Ga$_{7}$Li$_{2}$ in Cm was studied in hybrid DFT (HSE06), where its calculated direct gap E$_{g}$^dir equals 0.89 eV and its bandgap calculated with spin–orbit coupling (SOC) equals 0.31 eV.
KSe$_{4}$Sm in P4/nbm was studied in hybrid DFT (HSE06) (remark: 4f levels left out), where its calculated direct gap E$_{g}$^dir equals 2.16 eV.